Calculated properties

* ordered In0.25Ga0.75P0.75As0.25 [P3m1, trigonal]: r²SCAN average volume per atom 22.2 Å3/atom
* NaLuO2 [P63/mmc]: r²SCAN average volume per atom 13.2 Å3/atom
* ordered WSe0.5S0.5Te [P1, triclinic]: DD-RSH-CAM computed E_gap 1.43 eV
* selenium dioxide [Fdd2, orthorhombic]: PET-OMAD-S (machine-learned potential) wavenumber of the lowest-lying optical phonon at the Brillouin zone centre (negative if imaginary) 38.46 1/cm